{"formula": "Ba2Sr6IrPd", "sg": "Fm-3m, #225", "xc": "r2SCAN", "Ba 5p orbital occupancy per atom": 6.0, "barycentre of the filled part of the Ba 5p band referenced to the Fermi energy [eV]": -15.00, "Ir 5d orbital occupancy per atom": 8.9, "barycentre of the filled part of the Ir 5d band referenced to the Fermi energy [eV]": -1.64, "Pd 4d orbital occupancy per atom": 9.8, "barycentre of the filled part of the Pd 4d band referenced to the Fermi energy [eV]": -2.63}
{"formula": "TlInPo2", "sg": "I4/mcm, #140", "xc": "r2SCAN+rVV10", "In 5p orbital occupancy per atom": 1.7, "In 5p-band center vs. VBM (occupied states) [eV]": -4.24, "Po 6p orbital occupancy per atom": 4.2, "Po 6p-band center vs. VBM (occupied states) [eV]": -2.13}
{"formula": "Zr3Pd3Bi4", "sg": "I-43d, #220", "xc": "r2SCAN", "Bi 6p orbital occupancy per atom": 3.5, "Bi 6p-band center vs. VBM (occupied states) [eV]": -2.98}
{"formula": "Ca2IrC", "sg": "P4/mmm, #123", "xc": "r2SCAN", "Ir 5d orbital occupancy per atom": 7.9, "barycentre of the filled part of the Ir 5d band referenced to the Fermi energy [eV]": -2.72, "C 2p orbital occupancy per atom": 3.7, "barycentre of the filled part of the C 2p band referenced to the Fermi energy [eV]": -3.64}
{"formula": "Cd2(C4O4)(OH)2", "sg": "Pbca", "xc": "r2SCAN+rVV10", "Cd 4d orbital occupancy per atom": 9.9, "Cd 4d-band center vs. VBM (occupied states) [eV]": -7.02, "H 1s orbital occupancy per atom": 0.3, "H 1s-band center vs. VBM (occupied states) [eV]": -6.68, "C 2p orbital occupancy per atom": 2.2, "C 2p-band center vs. VBM (occupied states) [eV]": -6.14}
{"formula": "YScRu", "sg": "I4mm", "xc": "r2SCAN", "Y 4d orbital occupancy per atom": 2.1, "barycentre of the filled part of the Y 4d band referenced to the Fermi energy [eV]": -1.80, "Sc 3d orbital occupancy per atom": 1.7, "barycentre of the filled part of the Sc 3d band referenced to the Fermi energy [eV]": -1.75, "Ru 4d orbital occupancy per atom": 7.5, "barycentre of the filled part of the Ru 4d band referenced to the Fermi energy [eV]": -2.13}
{"formula": "LaScZnAl", "sg": "F-43m", "xc": "r2SCAN", "La 5d orbital occupancy per atom": 2.9, "barycentre of the filled part of the La 5d band referenced to the Fermi energy [eV]": -1.97, "La 4f orbital occupancy per atom": 0.2, "barycentre of the filled part of the La 4f band referenced to the Fermi energy [eV]": -0.90, "Sc 3d orbital occupancy per atom": 1.7, "barycentre of the filled part of the Sc 3d band referenced to the Fermi energy [eV]": -1.29}
{"formula": "BaRuGa3", "sg": "Pm-3m, #221", "xc": "r2SCAN", "Ga 4p orbital occupancy per atom": 2.1, "barycentre of the filled part of the Ga 4p band referenced to the Fermi energy [eV]": -2.94}